Calculated properties

According to rSCAN, monoclinic TiTaGe2Si2 in C2, monoclinic (remark: doubtful: it includes the strain energy of another functional's geometry) has a formation enthalpy of -0.4 eV per atom. According to optB88-vdW, trigonal AuScS2 in P3m1, trigonal has a formation enthalpy of -1.2 eV per atom. According to PET-OMAD-S (machine-learned potential), rhombohedral BiInCdTe in R3m, rhombohedral has a formation enthalpy of -0.1 eV per atom. At the rev-vdW-DF2 level, tetragonal MgBa2S2BrCl in I4mm, tetragonal (remark: doubtful: the cell isn't fully relaxed) shows a formation enthalpy of -2.2 eV per atom.